First-principles data

Measurements on LiAl (δ, cubic, Fd-3m) find a density of 1.725 g/cm³. According to GGA-PBE, hexagonal Li-Al compound LiAl (P63/mmc, no. 194) has a density of 1.70 g/cm³, a cohesive energy of 2.61 eV/atom and a states at Fermi level of 0.15 per eV per atom.

At the r²SCAN level, ScMnCo2 (P4/mmm) shows a density of 6.77 g/cm³, a cohesive energy of 4.31 eV/atom and a states at Fermi level of 0.54 per eV per atom.

At the r²SCAN level, orthorhombic KTiF5 (potassium titanium fluoride) (Ima2, no. 46) shows a density of 2.97 g/cm³ and a cohesive energy of 5.01 eV/atom.

According to GGA-PBE, tetragonal LiBSe2 (I-42d, no. 122) has a density of 4.05 g/cm³, an energy above competing phases of -3 meV/atom and a cohesive energy of 3.84 eV/atom.

According to GGA-PBE, tetragonal TlNi2Se2 (thallium nickel selenide) (I4/mmm, no. 139) has a density of 7.73 g/cm³, an energy above competing phases of 42 meV/atom, a cohesive energy of 3.62 eV/atom and a states at Fermi level of 0.97 per eV per atom.

According to r2SCAN+U, RbFeO2 (Fd-3m) has a density of 3.78 g/cm³.

Measurements on NaOH (Cmcm) find a density of 2.03 g/cm³ and a cohesive energy of 999.75 kJ/mol (enthalpy of atomisation at 298 K). According to r2SCAN+rVV10, orthorhombic NaOH (Pnma, no. 62) has a density of 2.33 g/cm³ and a cohesive energy of 3.55 eV/atom.

According to r²SCAN, monoclinic HfZrCoAs (hafnium zirconium cobalt arsenide) (P21/m, no. 11) has a density of 9.68 g/cm³ and a states at Fermi level of 0.60 per eV per atom.

According to r²SCAN, orthorhombic Lu-Pd-Zn compound LuPdZn2 (Cmcm, no. 63) has a density of 9.79 g/cm³, a cohesive energy of 3.44 eV/atom and a states at Fermi level of 0.496 per eV per atom.

According to r²SCAN, triclinic Ca3(SO4)2(TeO3) (P1, no. 1) has a density of 2.92 g/cm³, an energy above competing phases of 53 meV/atom and a cohesive energy of 4.95 eV/atom.

According to GGA-PBE, tetragonal MgCN2 (P42/mmc, no. 131) has a density of 1.27 g/cm³ and a cohesive energy of 5.50 eV/atom.

According to r2SCAN+U, double perovskite Ba2MnReO6 has a density of 7.42 g/cm³, an energy above competing phases of -36 meV/atom and a states at Fermi level of 0.33 per eV per atom.